We ran DFT-PBEsol on a foreign Sn atom on the (111) crystal face of cubic Co (Fm-3m) (unreconstructed, with the B step (close-packed, with a triangular microfacet), on the vicinal (332) surface with terraces 11.3 Å wide, one Sn per 7.3 Å of step, with Sn in place of a top-layer Co atom in the terrace's middle) and found that its Sn magnetic moment is 0.1 Bohr magnetons.